First-principles data

| compound | case | theory | remark | dissociation energy at 0 K [eV] |
|---|---|---|---|---|
| gas-phase dissociation Ti(NHtBu)(OMe)3⁺ → Ti(NHtBu)(OMe)2 + OCH3⁺ (rearranged) | - | ωB97M-V//ωB97X-D3(BJ) | not checked against measurements | 3.71 |
| gas-phase dissociation TiCl3(dmp)⁻ → TiCl3 + dmp⁻ | dmp: 3-dimethylaminopropyl | ωB97M-V//ωB97X-D3(BJ) | not checked against measurements | 4.83 |
| gas-phase dissociation AsMe2(tBu)⁺ → AsMe(tBu) + CH3⁺ | - | ωB97M-V//ωB97X-D3(BJ) | not checked against measurements | 4.84 |
| gas-phase dissociation Nb(SiMe3)F4⁺ (rearranged) → Nb(SiMe3)F3⁺ (rearranged) + F | - | ωB97M-V//ωB97X-D3(BJ) | not checked against measurements; a ground state's spin is unsure | 5.29 |
| gas-phase dissociation GeCl3(NMe2)⁺ → GeCl3 + NMe2⁺ (rearranged) | - | ωB97M-V//ωB97X-D3(BJ) | not checked against measurements | 0.34 |
| gas-phase dissociation Y(vinyl)3⁺ (rearranged) → Y(vinyl)2 + C2H3⁺ | - | ωB97M-V//ωB97X-D3(BJ) | not checked against measurements | 6.85 |
| gas-phase dissociation SeH(NHtBu)⁺ → SeH⁺ + NHtBu | - | ωB97M-V//ωB97X-D3(BJ) | not checked against measurements; the ion is at best metastable | 4.27 |
| gas-phase dissociation LaH(OiPr)2⁻ → La(OiPr)2⁻ + H | - | ωB97M-V//ωB97X-D3(BJ) | not checked against measurements | 2.67 |
| gas-phase dissociation Hf(NMe2)3(SMe)⁻ → Hf(NMe2)3 + SMe⁻ | - | ωB97M-V//ωB97X-D3(BJ) | not checked against measurements; the ion is at best metastable | 1.96 |
| gas-phase dissociation Hf(OMe)4(PMe3)⁺ → Hf(OMe)3(PMe3) + OCH3⁺ (rearranged) | - | ωB97M-V//ωB97X-D3(BJ) | not checked against measurements | 4.82 |
| gas-phase dissociation NbF5(thf)⁺ (in loosely held pieces) → NbF4(thf) + F⁺ | thf: tetrahydrofuran | ωB97M-V//ωB97X-D3(BJ) | not checked against measurements | 12.71 |
| gas-phase dissociation Sn(NMe2)2⁺ → Sn(NMe2) + NMe2⁺ (rearranged) | - | ωB97M-V//ωB97X-D3(BJ) | not checked against measurements | 1.16 |
| gas-phase dissociation Ni(CO)3(NCMe)⁻ (in loosely held pieces) → Ni(CO)2(NCMe)⁻ + CO | NCMe: acetonitrile | ωB97M-V//ωB97X-D3(BJ) | not checked against measurements; the double hybrid and the other functionals disagree; the ion may have a lower form | 1.47 |
| gas-phase dissociation Pt(MeCp)HMe2⁻ (rearranged) → PtHMe2⁻ + MeCp | - | ωB97M-V//ωB97X-D3(BJ) | not checked against measurements | 1.40 |
| the gas-phase dissociation ZrF4(NCMe)⁻ (rearranged) → ZrF3(NCMe)⁻ + F | NCMe: acetonitrile | ωB97M-V//ωB97X-D3(BJ) | not checked against measurements; the ion may have a lower form | 4.88 |
| gas-phase dissociation Cr(CO)4(SMe2)⁺ → Cr(CO)3(SMe2)⁺ + CO | - | ωB97M-V//ωB97X-D3(BJ) | not checked against measurements; far from the other functionals; the double hybrid and the other functionals disagree; a ground state's spin is unsure | 0.44 |